DFT results

We ran HSE06 hybrid DFT on the (11-20) face of BiSnIn2Au2 (R3m) (t_film = 6.9 Å) (remark: doubtful) and found that its D(E) averaged from about 0.2 eV below to about 0.2 eV above E_F is 0.414 states/eV per atom.

We ran BLYP on the (110) face of Mo13V2 (P-1) (t_film = 8.3 Å) (remark: doubtful: it includes the strain energy of another functional's geometry) and found that its E_surf is 2.6 J/m².